1. Y11Ni4In9 in Cmmm: r²SCAN C44 39.3 GPa, C55 49.7 GPa, C66 38.3 GPa
2. Tutton salt Tl2Mg(SO4)2·6H2O: r²SCAN C44 8.7 GPa, C55 12.5 GPa, C66 5.3 GPa, C15 -5.6 GPa, C25 0.7 GPa, C35 -1.8 GPa
3. ZrPdCuAl in P-6m2: r²SCAN C11 236 GPa, C12 112 GPa, C13 94.8 GPa, C33 251 GPa, C44 53.8 GPa
4. Sc2MgSb2 in P4/mbm: r²SCAN C11 107 GPa, C12 43.8 GPa, C13 46.1 GPa, C33 136 GPa, C44 41.4 GPa, C66 42.0 GPa